* aluminum niobate in Pnc2, (100) biaxial strain, ε = -2.25%: AM05 energy difference ΔE with respect to the unstrained lattice 12.94 meV atom⁻¹, average in-plane stress (tensile positive) -9.473 GPa
* Zn<sub>2</sub>SnMgO<sub>4</sub> in P-42m, -1.6% [001] uniaxial strain: MACE-MPA-0+D3(BJ) (machine-learned potential) energy difference ΔE with respect to the unstrained lattice 0.439 meV atom⁻¹, tension-positive uniaxial stress -0.651 GPa
* AlCuCl<sub>2</sub>Br<sub>2</sub> in Cm, -1% [010] uniaxial strain: PET-OMat-S+D3(BJ) (machine-learned potential) energy difference ΔE with respect to the unstrained lattice 0.516 meV atom⁻¹, tension-positive uniaxial stress -0.728 GPa
* Ni<sub>4</sub>CoSi<sub>10</sub> in R-3m, -0.75% [0001] uniaxial strain: GFN1-xTB (tight binding) energy difference ΔE with respect to the unstrained lattice 0.196 meV atom⁻¹, tension-positive uniaxial stress -0.578 GPa
* zinc metasilicate in R32, +2.4% [0001] uniaxial strain: PBE energy difference ΔE with respect to the unstrained lattice 5.711 meV atom⁻¹, tension-positive uniaxial stress 8.652 GPa
* Ni2SeS in P-6m2, +3% uniaxial strain along [1-100]: SevenNet-l3i5 (machine-learned potential) energy difference ΔE with respect to the unstrained lattice -0.363 meV atom⁻¹, tension-positive uniaxial stress -0.491 GPa
* cubic perovskite strontium titanate, (001) biaxial strain, ε = +1.6%: PBE energy difference ΔE with respect to the unstrained lattice 6.161 meV atom⁻¹, average in-plane stress (tensile positive) 5.144 GPa
* Zr2SiGeO8 in Pmmm, -0.5% biaxial strain in the (010) plane: rigid-ion Morse (force field) energy difference ΔE with respect to the unstrained lattice 1.162 meV atom⁻¹, average in-plane stress (tensile positive) -3.434 GPa
* ordered InP<sub>0.5</sub>As<sub>0.5</sub> in P-4m2, (001) biaxial strain, ε = -0.5%: CHGNet 0.3.0 (machine-learned potential) energy difference ΔE with respect to the unstrained lattice 0.088 meV atom⁻¹, average in-plane stress (tensile positive) -0.057 GPa
* ZnCdP<sub>2</sub>S<sub>6</sub> in C2, (001) biaxial strain, ε = +1%: PBE+D3(BJ) energy difference ΔE with respect to the unstrained lattice 1.545 meV atom⁻¹, average in-plane stress (tensile positive) 1.348 GPa
* molybdenum ditelluride, freestanding sheet, +2.4% equibiaxial in-plane strain: Stillinger-Weber (force field) energy difference ΔE with respect to the unstrained lattice 13.38 meV atom⁻¹, average in-plane stress σ<sub>2D</sub> (+ tensile, − compressive) 2.304 N/m
* h-boron nitride, -3% [1-100] uniaxial strain: LDA energy difference ΔE with respect to the unstrained lattice 22.40 meV atom⁻¹, tension-positive uniaxial stress -27.31 GPa
* MoW<sub>2</sub>O<sub>9</sub> in P-3m1, (0001) biaxial strain, ε = -0.75%: PET-MAD-S 1.6 (machine-learned potential) energy difference ΔE with respect to the unstrained lattice 1.384 meV atom⁻¹, average in-plane stress (tensile positive) -2.121 GPa
* ordered PbS<sub>0.5</sub>Se<sub>0.5</sub> in P4/mmm, -2% [001] uniaxial strain: MACE-MPA-0 (machine-learned potential) energy difference ΔE with respect to the unstrained lattice 3.920 meV atom⁻¹, tension-positive uniaxial stress -2.261 GPa
* Na2Hf3Cl8 in R3m, +1.5% biaxial strain in the (11-20) plane: MACE-MPA-0 (machine-learned potential) energy difference ΔE with respect to the unstrained lattice 1.960 meV atom⁻¹, average in-plane stress (tensile positive) 0.849 GPa
* ordered AlP<sub>0.8</sub>As<sub>0.2</sub> in I-4, -2.4% [001] uniaxial strain: PBE+D3(BJ) energy difference ΔE with respect to the unstrained lattice 2.959 meV atom⁻¹, tension-positive uniaxial stress -1.838 GPa